Calculated properties

compound; case; functional; remark; result
clean Ru(0001) surface; "reaction AlMe3 → C3H8Al* + H* (by C-H scission; AlMe3 = trimethylaluminium), 1.01 nm² supercell"; optB88-vdW//r2SCAN+rVV10; "not checked against measurements; other bonds change too"; E(adsorbed products) − E(separated reactants) -2.37 eV
MoCl5* + Zn* → MoCl4* + ZnCl* step on the (110) surface of Mo; -; RPBE//rev-vdW-DF2; this method puts whole depositions too far uphill; energy of reaction with all species adsorbed separately -0.82 eV